DFT results

* As2 Bi1 Sb3 Y6 (space group P1̄, no. 2), neutral bismuth-on-antimony antisite defect (site 1 of 2), vs. pure elements, 36 atoms/cell: r2SCAN+D3(BJ)+SOC (remark: doubtful: it includes the strain energy of another functional's geometry) defect formation energy 0.61 eV
* Ge1 Nb1 Te4 (space group Cmc2₁, no. 36), 2D form, number of layers: 2: HSE12s calculated band gap Eg 0.00 eV
* InSb2O4Br (space group P4/mmm), Cl substituting for Br, 1 in 4: DFT (PBEsol) substitution energy -0.23 eV
* Ru2 Si2 U1 (space group I4/mmm, no. 139): HSE06 hybrid DFT (remark: not the ground state) near-Fermi-level density of states (DOS, window half-width ≈ 0.2 eV) 0.333 states/eV per atom, spin polarization P close to the Fermi level -19.33 %, highest spin moment of any atom 2.254 μB; vs experiment: ordered moment 0.03 μB (for U, approximate saturation moment)
* CaGa4 (space group C2/m), (010) surface, 9.1 Å film: HSE06 hybrid DFT (remark: doubtful: it includes the strain energy of another functional's geometry) surface formation energy 0.92 J/m^2
* Ge2ZrTiO6 (space group R3m), Ga substituting for Ge (site 2 of 2), 1 in 6: HSE06 hybrid DFT substitution energy 0.56 eV
* Fe1 Ni1 Se4 (space group C2/m, no. 12): rVV10 mean atomic volume 19.3 Å3/atom
* Al5 As2 P1 Sb2 (space group R3m, no. 160), neutral aluminum vacancy (site 1 of 5), vs. pure elements, 40 atoms/cell: DFT (PBEsol) (remark: doubtful) defect formation energy 2.79 eV